{"compound": "InGaS3 (0 0 1)", "space_group": "C2/m", "system": "t_film = 7.0 Å", "method": "PET-OMAD-S (machine-learned potential)", "remark": "doubtful: a label or description may not fit the structure that was computed", "surface formation energy [J m⁻²]": 0.49}
{"compound": "Ni3AuIn2", "space_group": "I4mm", "system": "(100) surface, 5.8 Å film", "method": "PBEsol", "surface formation energy [J m⁻²]": 1.35}